DFT results

Sn₄Rh₅Ba₂ in Fmmm by r2SCAN -> states at the Fermi level 0.51 per eV per atom
NbSi in Pnma by r2SCAN -> states at the Fermi level 0.54 per eV per atom
Al₁₂PdLa₄ in Im3̄m by r2SCAN -> states at the Fermi level 0.25 per eV per atom
InZr₄N₂ in Cmcm by r2SCAN -> states at the Fermi level 0.36 per eV per atom
CoGeON in P4/mmm by r2SCAN -> states at the Fermi level 0.21 per eV per atom
Sn₄Rh₂La₃ in C2/m by r2SCAN -> states at the Fermi level 0.60 per eV per atom
Bi₂In₃Mg₄ in P1̄ by r2SCAN+rVV10 -> states at the Fermi level 0.39 per eV per atom
TaY₂La₃N₆ in C2/m by r2SCAN -> states at the Fermi level 0.23 per eV per atom